Simulation summary

Task: estimate the scalar-relativistic PBE0 result for the isolated neutral Ca–Rh diatomic system (lowest-energy electronic solution found, head-on encounter, energy as E$_{CM}$) (remark: not checked against measurements).
Answer: minimum interatomic separation R$_{min}$ in a collision at 1 eV 1.665 Å, minimum interatomic separation R$_{min}$ in a collision at 3 eV 1.587 Å, minimum interatomic separation R$_{min}$ in a collision at 10 eV 1.440 Å, minimum interatomic separation R$_{min}$ in a collision at 30 eV 1.255 Å, minimum interatomic separation R$_{min}$ in a collision at 100 eV 1.016 Å and minimum interatomic separation R$_{min}$ in a collision at 300 eV 0.803 Å

Q: What does LAK on r2SCAN geometries give for a Ga atom (bonded to 4 O; 3.42 Å from the defect) at an O vacancy holding two H (charge +2; as one H on metal and a hydroxyl; the missing O was bonded to 2 In, 1 Ga and 1 Zn; nearest metals Zn at 2.0 Å, Ga at 2.1 Å, In at 2.5 Å, In at 2.9 Å and Ga at 3.2 Å) in amorphous 1:2:1 indium-gallium-zinc oxide (remark: such values missed their lab check; a learned potential made the glass)?
A: The ⁷¹Ga NMR quadrupolar coupling parameter C_Q is 8.7 MHz.

Q: What does harmonic transition-state theory on RPBE//rev-vdW-DF2 give for the reaction RuCl2(CO)3* + O* → RuCl2(CO)2* + CO2* on Ru(0001) (remark: the saddle is only one stage's, and another may be higher; DFT didn't follow the whole path; further bonds break past the saddle)?
A: The log10 of the forward rate constant in site⁻¹ s⁻¹ at 200 °C and unit coverages is -7.1, the log10 of the forward rate constant in site⁻¹ s⁻¹ at 300 °C and unit coverages is -3.7, the log10 of the forward rate constant in site⁻¹ s⁻¹ at 400 °C and unit coverages is -1.4 and the log₁₀(k_−1/s⁻¹), reverse step, per site with θ = 1 for each reacting adsorbate, T = 300 °C is 4.8.

Task: estimate the RPBE ΔSCF on r2SCAN+rVV10 geometries result for an N atom (bonded to 2 Si and 3 Ti of the surface) of reacted NF3 (split into N (on Si and Ti), F (on Si) and 2 × F (on Ti)) on bare C54-TiSi2(001) (coverage 0.64 per nm²) (remark: not checked against measurements; the thin slab distorts; the surface is metastable, as it has a lower form; other products may be lower).
Answer: N 1s chemical shift from nitrogen bonded to 3 F in the free NF$_{3}$ molecule, vacuum-referenced by adding the adsorbate-free surface's work function -12.76 eV

Q: What does rev-vdW-DF2 give for the dissociation step *CH$_{2}$NH → *CH$_{2}$ + *NH on the (111) facet of Rh (remark: this method missed its lab check)?
A: The activation barrier relative to the adsorbed reactant is 1.34 eV and the transition-state level on the energy profile, with the gas-phase reactant as zero is -0.37 eV.

Task: estimate the r2SCAN meta-GGA result for the 22 non-hydroxyl O atoms (those within 4 Å of the defect) at an O vacancy holding two H (charge +2; as one H on metal and a hydroxyl; the missing O was bonded to 4 Ga; nearest metals Ga at 1.8 Å, Ga at 2.0 Å, Ga at 2.2 Å, Ga at 2.2 Å and Ga at 3.3 Å) in a-InGaO (In:Ga = 1:2) (remark: not checked against measurements; a learned potential made the glass; without the cell's charged background, about 0.2 eV higher per unit of positive charge).
Answer: mean initial-state ΔE$_{B}$(O 1s) relative to the same atoms with no defect 0.25 eV

Q: What does a mean-field microkinetic model on r2SCAN+rVV10//rev-vdW-DF2 (worse than guessing on published processes) give for thermal ALD of NiSi on Ni/Si-terminated NiSi(111) from Ni(iPr-amd)2, then Si2H6 (doses: 10 Pa for 2 s then 100 Pa for 10 s, with 5 s purges, iPr-amd: N,N'-diisopropylacetamidinate) (remark: this model missed its lab check; growth from the precursor alone may be false; the precursor already loosens a ligand as it lands; the model has no sink for the precursor's carbon, so any that stays limits growth; no growth of NiSi, with solid SiC favoured; that may be false, as this functional puts deposition too far uphill)?
A: The net Ni growth per cycle at 100 °C is 0.00 atoms/nm², the net Si growth per cycle at 100 °C is 0.00 atoms/nm², the net Ni growth per cycle at 200 °C is 0.00 atoms/nm², the net Si growth per cycle at 200 °C is 0.00 atoms/nm², the net Ni growth per cycle at 300 °C is 0.00 atoms/nm² and the net Si growth per cycle at 300 °C is 0.00 atoms/nm².

Q: What does r2SCAN+rVV10 give for the band of the As-H stretch of AsH2 bonded to Ge (the lower in wavenumber of 2 such; one mode per cell) at the reacting site after the step AsH3(g) → AsH2* + H* (at neighbouring atoms of two dimers in one row (bare Ge and bare Ge)) on Si(001)-2×1 surface without adsorbates (2.4 nm² surface cell) (remark: the product may have lower forms)?
A: The mean internuclear distance r of the bonds taking part in the stretch is 1.527 Å and the bond-parallel Cartesian force constant k$_{∥}$ between the two bonded atoms is 16.2 eV/Å².

Q: What does r2SCAN+rVV10 give for the etch step (*O)2Si(CH3)2 + H2O(g) → (*O)Si(CH3)2(OH) + *OH (H2O breaking the Si-O back bond) on amorphous SiO$_{2}$ functionalized with Si-CH$_{3}$ at 4.1 groups per nm² (Si site with initial bond lengths Si-O 1.64, 1.65 Å and Si-C 1.84, 1.85 Å, breaking the 1.64 Å bond, 1.45 nm² cell) (remark: may include the release of crowding strain; one patch of a glass that a learned potential made; one site of one small amorphous model)?
A: The equilibrium length of the product's new Si-O bond is 1.66 Å and the equilibrium length of the product's new O-H bond is 0.97 Å.

Task: estimate the r2SCAN+rVV10 result for one Mn atom on a substrate-free GaS single layer with an isolated S vacancy in the uppermost S plane (at its adsorption site for approach from above, sheet supercell of 63 atoms).
Answer: energy of the highest occupied state referenced to the atom-side vacuum level -5.43 eV and E$_{LUMO}$ − E$_{vac}$ (atom side) -3.75 eV

Task: estimate the r2SCAN+rVV10 result for a supported Co_2 cluster on a (2×1)-reconstructed Si$_{0.5}$Ge$_{0.5}$(100) slab with fully H-capped dimers (one H on each of the two atoms) (lowest energy found, reactions with the surface allowed) (remark: this method missed its lab check; it reacts with the surface, and a lower structure may well be missing).
Answer: per-atom atomization energy of the supported cluster, to free atoms and the bare surface 3.35 eV

Task: estimate the r2SCAN+rVV10 result for a surface Ir atom (bonded to 9 Ir, and to Si of the adsorbate; 1.2 Å below the adsorbate-free surface's top heavy atom) beside reacted SiH2I2 (split into HISi (on Ir and O), OH (with O from the slab, with no bond to the surface) and I (on Ir)) on Ir(111) surface with a 1/4 ML (2×2) oxygen overlayer in fcc hollow sites (coverage 0.98 × 10¹⁴ cm⁻²) (remark: other products may be lower).
Answer: length of the shortest iridium–iridium bond 2.66 Å, longest Ir-Ir bond distance 2.76 Å and distance from surface Ir to the bonded Si atom of the adsorbate 2.30 Å